Calculated properties

1. tetragonal hafnium titanium nitride (HfTiN2) in P4/mmm, No. 123: DFT-PBE elastic constant C13 114.9 GPa, elastic constant C33 589.6 GPa, elastic constant C44 137.8 GPa, Poisson's ratio (Hill average) 0.235, longitudinal speed of sound in a polycrystal 7.130 km/s, transverse speed of sound in a polycrystal 4.195 km/s
2. HgMgS2 in P3m1: DFT-PBE elastic constant C13 36.20 GPa, elastic constant C33 85.66 GPa, elastic constant C44 14.56 GPa
3. Bi2Pd in I4/mmm: optB88-vdW elastic constant C13 37.09 GPa, elastic constant C33 58.82 GPa, elastic constant C44 9.26 GPa, Poisson's ratio (Hill average) 0.383, longitudinal speed of sound in a polycrystal 2.498 km/s, transverse speed of sound in a polycrystal 1.090 km/s
4. tetragonal scandium indium aluminum nitride (Sc2InAlN4) in P4/mmm, No. 123: DFT-PBEsol elastic constant C13 121.9 GPa, elastic constant C33 335.6 GPa, elastic constant C44 150.9 GPa, Poisson's ratio (Hill average) 0.219, longitudinal speed of sound in a polycrystal 8.429 km/s, transverse speed of sound in a polycrystal 5.058 km/s
5. hexagonal Ca3SeTe2 in P-6m2, No. 187: DFT-PBE elastic constant C13 21.28 GPa, elastic constant C33 86.92 GPa, elastic constant C44 20.92 GPa
6. Al2CS in P3m1: DFT (LDA) elastic constant C13 34.23 GPa, elastic constant C33 182.8 GPa, elastic constant C44 40.82 GPa, Poisson's ratio (Hill average) 0.246, longitudinal speed of sound in a polycrystal 8.254 km/s, transverse speed of sound in a polycrystal 4.791 km/s
7. tetragonal Hf2SiC in P4/mmm, No. 123: DFT-PBE elastic constant C13 56.21 GPa, elastic constant C33 344.4 GPa, elastic constant C44 69.14 GPa, Poisson's ratio (Hill average) 0.243, longitudinal speed of sound in a polycrystal 5.218 km/s, transverse speed of sound in a polycrystal 3.040 km/s
8. tetragonal hafnium tantalum silicide (HfTaSi2) in P4/mmm, No. 123: DFT (r2SCAN) elastic constant C13 46.86 GPa, elastic constant C33 348.0 GPa, elastic constant C44 36.75 GPa, Poisson's ratio (Hill average) 0.302, longitudinal speed of sound in a polycrystal 4.920 km/s, transverse speed of sound in a polycrystal 2.622 km/s
9. rhombohedral lead bismuth titanium oxide (PbBi2TiO6) in R3, No. 146: DFT-PBEsol elastic constant C13 63.74 GPa, elastic constant C33 70.09 GPa, elastic constant C44 23.10 GPa, Poisson's ratio (Hill average) 0.404, longitudinal speed of sound in a polycrystal 3.570 km/s, transverse speed of sound in a polycrystal 1.431 km/s
10. HgZn3S2Se2 in P3m1: DFT-PBEsol elastic constant C13 43.34 GPa, elastic constant C33 122.7 GPa, elastic constant C44 22.03 GPa, Poisson's ratio (Hill average) 0.330, longitudinal speed of sound in a polycrystal 4.175 km/s, transverse speed of sound in a polycrystal 2.105 km/s
11. trigonal Cd6S5Se in P3m1, No. 156: DFT-PBE elastic constant C13 37.42 GPa, elastic constant C33 85.60 GPa, elastic constant C44 14.33 GPa, Poisson's ratio (Hill average) 0.358, longitudinal speed of sound in a polycrystal 4.024 km/s, transverse speed of sound in a polycrystal 1.891 km/s
12. tetragonal SnSi4Ge5 in I-4, No. 82: GFN1-xTB (tight binding) elastic constant C13 58.75 GPa, elastic constant C33 112.7 GPa, elastic constant C44 44.77 GPa, Poisson's ratio (Hill average) 0.294, Vickers hardness (empirical estimate) 5.497 GPa, longitudinal speed of sound in a polycrystal 5.495 km/s
13. tetragonal PbGeC2 in P-4m2, No. 115: DFT (LDA) elastic constant C13 87.02 GPa, elastic constant C33 220.8 GPa, elastic constant C44 117.0 GPa, Poisson's ratio (Hill average) 0.212, longitudinal speed of sound in a polycrystal 5.484 km/s, transverse speed of sound in a polycrystal 3.317 km/s
14. CaZnO2 in R3m: DFT-PBEsol elastic constant C13 70.06 GPa, elastic constant C33 179.2 GPa, elastic constant C44 5.69 GPa, Poisson's ratio (Hill average) 0.424
15. rhombohedral Au-Al compound AuAl in R-3m, No. 166: DFT-PBEsol elastic constant C13 120.9 GPa, elastic constant C33 242.9 GPa, elastic constant C44 53.94 GPa, Poisson's ratio (Hill average) 0.413
16. tetragonal Hf-Ag-Cd compound Hf2AgCd in P4mm, No. 99: DFT-PBE elastic constant C13 83.19 GPa, elastic constant C33 118.8 GPa, elastic constant C44 68.06 GPa, Poisson's ratio (Hill average) 0.298, longitudinal speed of sound in a polycrystal 3.679 km/s, transverse speed of sound in a polycrystal 1.972 km/s